First-principles data

AgAuGa2S4 (space group I-4)
functional: r²SCAN+SOC
energy separation of the spin-split valence bands: 25 meV
valence-band spin-splitting constant: 0.28 eV Å
CB spin splitting: 0.00 meV
coefficient α of the linear-in-k spin splitting in the conduction band: 0.21 eV Å